First-principles data

| compound | space group | case | functional | remark | DOS near E_F (about ±0.4 eV) [states/eV per atom] |
|---|---|---|---|---|---|
| NbWO4 | P-6m2 | neutral O vacancy (next to 3 W), 24-atom cell | r2SCAN meta-GGA | doubtful | 0.340 |
| Si4Ge3C | P-43m | neutral silicon antisite on the carbon site (Si_C), 32-atom simulation cell | DFT (PBE) | - | 0.058 |
| GeSi4C | P3m1 | antimony substituting for germanium (Sb_Ge), 1/4 substitution | LAK | - | 0.102 |
| Al3Ga5N3As5 | P3m1 | - | DFT-LDA | - | 0.073 |